DFT results

According to r²SCAN ΔSCF on r²SCAN+rVV10 geometries, a surface Ta atom (bonded to H and 10 Ta, and to C and Cl of the adsorbate; 0.1 Å above the adsorbate-free surface's top heavy atom) beside reacted AlMe2Cl (split into C2H5Al (on Ta), H (on Ta) and Cl (on Ta)) on clean Ta(110) (at a coverage of 0.81/nm²) (remark: its lab check passed, but had no case like this; other products may be lower) has a core-level Ta 4f7/2 binding energy (from the Fermi level, calibrated to one measured line) of 22.44 eV, a core-level Ta 4f7/2 binding-energy shift (relative to the substrate's own line) of 0.88 eV, an initial-state part of the Ta 4f7/2 shift (relative to the substrate's own line) of 0.98 eV and a final-state (screening) part of the Ta 4f7/2 shift (relative to the substrate's own line) of -0.10 eV.